Computed values

When CdMg2Te4Zn [Pm] (Pm site ordering, fraction of unlike pairs = 46%) is calculated with DFT (PBE), the unit-cell edge length a is 7.477 Å, the b lattice parameter is 4.550 Å, the lattice constant c is 7.910 Å, the mass density is 4.546 g/cm^3 and the average nearest-neighbor distance ⟨d_NN⟩ is 2.756 Å.
Measurements on OSn (P4/nmm) find a band gap of 0.7 eV (indirect, optical absorption). We ran rev-vdW-DF2 on OSn [Pmn2_1] and found that its theoretical electronic band gap is 1.53 eV.